Computed values

formula  symmetry  method  remark  result
rhombohedral Te₂O₃F₃  R-3  r2SCAN+rVV10  -  effective hole mass parallel to the ab plane 14 m_e; m_h* (∥ c) 31 m_e
tetragonal Sc₂RuZn  P4/mmm  r2SCAN  metallic, and in good metals electrons carry most of the heat  K/G 2.06; speed of longitudinal sound waves 5.36 km s⁻¹; transverse sound velocity 2.91 km s⁻¹; average sound speed v_avg 3.25 km s⁻¹; Debye temp. 372 K; κ_ph,min 0.92 W/m·K
orthorhombic Pt₂RhAl  Fmmm  r2SCAN  -  mean Bader atomic volume of platinum 18.5 Å3; mean Bader atomic volume of rhodium 15.8 Å3; mean Bader atomic volume of aluminum 4.7 Å3
tetragonal ordered Ba₀.₂Sr₀.₈FeO₃  P4/mmm  r2SCAN+U  -  heat of formation -2.2 eV atom⁻¹
cubic YRh₂Sn  Fm-3m  r2SCAN  -  heat of formation -0.8 eV atom⁻¹
rhombohedral RuPd₂Pt₂  R-3m  r2SCAN  -  imaginary part of the interband dielectric function at 0.5 eV 191; imaginary part of the interband dielectric function at 0.75 eV 143; imaginary part of the interband dielectric function at 1 eV 80; imaginary part of the interband dielectric function at 1.25 eV 53; imaginary part of the interband dielectric function at 1.5 eV 39; imaginary part of the interband dielectric function at 2 eV 23
triclinic C₁₁H₁₀N₂O₂S₂  P-1  r2SCAN+rVV10  -  energy above the convex hull 284 meV atom⁻¹; cohesive energy 4.88 eV atom⁻¹; density 1.64 g/cc
rhombohedral La₂Mg₁₅Zn₂  R-3m  r2SCAN  -  intensity reflection coefficient at 450 nm 68 %; intensity reflection coefficient at 550 nm 70 %; intensity reflection coefficient at 633 nm 75 %; intensity reflection coefficient at 650 nm 75 %
trigonal Rb₃AgMg₂Cl₉  P-3m1  r2SCAN+rVV10  -  magnetization M 0.1 μ_B/atom
tetragonal Zr₄In₂N  I4₁/amd  r2SCAN  -  mean Bader atomic volume of zirconium 17.2 Å3; mean Bader atomic volume of indium 28.0 Å3; mean Bader atomic volume of nitrogen 12.1 Å3
orthorhombic Mg₆PtCu₂  Immm  r2SCAN  -  average Bader charge of Mg 1.44 e; average Bader charge of Pt -3.85 e; average Bader charge of Cu -2.40 e
tetragonal ordered SrRh₂Sb₁.₅As₀.₅  P-4m2  r2SCAN  -  mean Bader atomic volume of strontium 18.4 Å3; mean Bader atomic volume of rhodium 21.5 Å3; mean Bader atomic volume of antimony 23.6 Å3; mean Bader atomic volume of arsenic 20.4 Å3